Simulation summary

crystal	space group	case	functional	remark	result
NiSi	Pnma	Ag on Si's site	r²SCAN + defect scattering theory	not checked against measurements	orientationally averaged specific residual resistivity (dilute limit) 8.62 μΩ cm per at.%; a-axis residual resistivity per atomic percent in the dilute limit 6.82 μΩ cm per at.%; specific residual resistivity along the b axis (dilute limit) 8.90 μΩ cm per at.%; dilute-limit defect resistivity per at.% for current along c 10.1 μΩ cm per at.%
OH-terminated α-cristobalite SiO2(101) bearing 4.9 single Si–OH groups per square nanometer	-	O atom (in C10H12HfLaO3; bonded to Hf and La; accepting an H bond from O) of the adsorbed product of the step Hf-O-H* + LaCp3 → Hf-O-La(C5H5)2* + CpH (earlier: HfCl4 binds at O-H and loses Cl as HCl, then H2O replaces the grafted group's Cl with OH, releasing HCl (three times)), surface coverage 0.61 nm⁻²	PBEsol ΔSCF on r²SCAN+rVV10 geometries	not checked against measurements; the product may have lower forms	XPS chemical shift of O 1s vs. O bonded to 2 H in H2O(g) -4.22 eV
aqueous oxidation of the Si-H bond of Si(NH2)3-H (a cluster model of hydrogen-rich nitride or polysilazane) by H2O2	-	1 M etchant, +3 explicit H2O, multi-step oxidation	DLPNO-CCSD(T)/CBS//B3LYP-D4 plus ωB97M-V/SMD solvation	this method missed its lab check; the vibrations don't confirm a saddle	first transition-state free energy referenced to the reactants at infinite separation (silicon–oxygen bond formation, 25 °C) 63.0 kJ mol⁻¹
BN	F-43m	Ni on B's site, in the growth that favours it most, with chemical potentials relative to the elements of 0 eV for Ni and -1.6 eV for B	r²SCAN with HSE06 band edges	not converged with the cell's size; not checked against measurements	formation energy (charge +2, Fermi level at VBM) 4.31 eV; formation energy (charge +1, Fermi level at VBM) 4.47 eV; formation energy (charge 0, Fermi level at VBM) 5.29 eV; formation energy (charge -1, Fermi level at VBM) 8.44 eV; formation energy (charge -2, Fermi level at VBM) 13.60 eV; formation energy (EF = Eg/2) 5.29 eV